| formula | case | theory | remark | ETS − E(separated reactants) [eV] | surface reaction barrier starting from the adsorbed state [eV] | ΔE, separated reactants → adsorbed products [eV] | reaction energy from the separated reactants to the separated products [eV] |
|---|---|---|---|---|---|---|---|
| amorphous SiO₂ with 4.1×10¹⁴ OH/cm² | reaction [C2H3O2]* + HfI4 → I* + [C2H3O2]HfI3 at a full inhibitor layer of acetic acid (bound by AcOH + OH* → C2H3O2* + H2O; 3.4 per nm²), surface cell area 1.45 nm² | optB88-vdW//r²SCAN+rVV10 | not checked against measurements; one patch of a glass that a learned potential made; the slab has a lower form | 0.31 | 1.80 | -0.77 | 0.28 |